{"formula": "Ta4Pt", "sg": "I4/m, #87", "case": "neutral tantalum on the platinum site, supercell size: 25 atoms", "xc": "HSE06", "density of states within about 0.4 eV of the Fermi energy [states/eV per atom]": 0.611}
{"formula": "Au2Cu13", "sg": "P-1, #2", "case": "mercury dopant on a gold site, 1 in every 4 substituted", "xc": "PBEsol", "density of states within about 0.4 eV of the Fermi energy [states/eV per atom]": 0.299}
{"formula": "HfZrAuAg", "sg": "P4mm, #99", "case": "neutral gold on the zirconium site, supercell size: 32 atoms", "xc": "OFR2", "density of states within about 0.4 eV of the Fermi energy [states/eV per atom]": 0.569}
{"formula": "Nb17FeS18", "sg": "R3m, #160", "xc": "r2SCAN", "density of states within about 0.4 eV of the Fermi energy [states/eV per atom]": 0.540}
{"formula": "Nb3Ge2", "sg": "P4/mbm, #127", "case": "neutral niobium on the germanium site, supercell size: 30 atoms", "xc": "r2SCAN+rVV10", "density of states within about 0.4 eV of the Fermi energy [states/eV per atom]": 0.524}
{"formula": "VW7", "sg": "P4/mmm, #123", "xc": "PBEsol", "density of states within about 0.4 eV of the Fermi energy [states/eV per atom]": 0.431}
{"formula": "A15 V3Ge", "sg": "Pm-3n, #223", "case": "molybdenum dopant on a germanium site, 1 in every 8 substituted", "xc": "HSE06", "density of states within about 0.4 eV of the Fermi energy [states/eV per atom]": 0.748}
{"formula": "Na2TcI6", "sg": "R-3, #148", "xc": "r2SCAN", "density of states within about 0.4 eV of the Fermi energy [states/eV per atom]": 0.834}
{"formula": "ordered Ta0.5Nb0.5V5", "sg": "C2/m, #12", "xc": "PBEsol+SOC", "density of states within about 0.4 eV of the Fermi energy [states/eV per atom]": 1.562, "E_mix (ref. NbV5 and TaV5, both Cmmm) [meV/atom]": 0.867}
{"formula": "ordered Ba0.5Sr0.5Mg2", "sg": "F-43m, #216", "xc": "r2SCAN", "density of states within about 0.4 eV of the Fermi energy [states/eV per atom]": 0.779}
{"formula": "Ga3NAsSb", "sg": "Cm, #8", "case": "neutral antimony on the gallium site (site 1 of 3), supercell size: 36 atoms", "xc": "r2SCAN", "density of states within about 0.4 eV of the Fermi energy [states/eV per atom]": 0.155}
{"formula": "ScZrRh2", "sg": "P4/mmm", "case": "Ti substituting for Sc, 1 in 8", "xc": "HSE06", "density of states within about 0.4 eV of the Fermi energy [states/eV per atom]": 0.588}
{"formula": "CrMn2AuN", "sg": "P2, #3", "case": "silver dopant on a gold site, 1 in every 6 substituted", "xc": "r2SCAN", "density of states within about 0.4 eV of the Fermi energy [states/eV per atom]": 0.386, "spin polarisation of the electronic states near the Fermi level [%]": 1.62, "net spin magnetization integrated over the cell [μ_B]": 0.162, "largest on-site spin moment [μ_B]": 3.583}
{"formula": "kagome KV3Sb5", "xc": "HSE06", "density of states within about 0.4 eV of the Fermi energy [states/eV per atom]": 0.457}
{"formula": "Y3NiCu2Al3", "sg": "P31m", "case": "neutral Cu-on-Y antisite, 27-atom cell", "xc": "HISS", "density of states within about 0.4 eV of the Fermi energy [states/eV per atom]": 0.518}
{"formula": "CuGa4AlO8", "sg": "F-43m, #216", "case": "neutral oxygen vacancy (next to 1 Al and 3 Ga), supercell size: 28 atoms", "xc": "PBEsol", "density of states within about 0.4 eV of the Fermi energy [states/eV per atom]": 0.277}